DFT results

Within HSE, YHOS(010) surface (P2₁/m, no. 11) (3.9 Å thick) is found to have a specific surface energy of 0.5 J/m2.

YNiGa(010) surface (Pnma, no. 62) (6.4 Å thick) was studied in r²SCAN, where its specific surface energy equals 1.5 J/m2.

K₂PtH₄(100) surface (P4₂/mnm, no. 136) (13.9 Å thick) was studied in GGA-PBEsol, where its specific surface energy equals 0.2 J/m2.

NdSF(100) surface (P4/nmm, no. 129) (5.8 Å thick) was studied in CHGNet 0.3.0 (machine-learned potential), where its specific surface energy equals 0.7 J/m2.

Ti₂MoGe₆(001) surface (C222, no. 21) (20.1 Å thick) was studied in GGA-PBEsol, where its specific surface energy equals 1.7 J/m2.

The (100) surface of Ta4Nb5 (I4/mmm) (14.7 Å film) was studied in GGA-PBEsol, where its specific surface energy equals 2.7 J/m2.

Co₂Ag₂Cu₃(001) surface (C2/m, no. 12) (11.8 Å thick) was studied in optPBE-vdW (remark: doubtful: it includes the strain energy of another functional's geometry), where its specific surface energy equals 1.1 J/m2.

Within SevenNet-l3i5 (machine-learned potential), VCr₂Mn(110) surface (F4̄3m, no. 216) (6.0 Å thick) is found to have a specific surface energy of 3.3 J/m2.